At the PET-MAD-S 1.6 (machine-learned potential) level, hcp aluminium in P6$_3$/mmc, No. 194 (started as hcp) shows an incompressibility of 86 GPa. Experiment gives Al (Fm-3m) a bulk modulus of 72.2 GPa (isothermal).

According to MACE-MPA-0 (machine-learned potential), monoclinic iron nickel boride (FeNi$_3$B$_4$) in Cm, No. 8 has a formation energy from the elements of -0.26 eV per atom.